Calculated properties

Compound, Symmetry, Functional, Volume [Å³/atom]
La2O2Sb, I4/mmm, OFR2, 22.3
Al5RhZr, P4/mmm, HSE06, 16.8
ordered In0.5Al0.25Ga0.25As0.5Sb0.5, Pm, SG4, 28.2
CuPdSr2, R3m, PBEsol, 31.1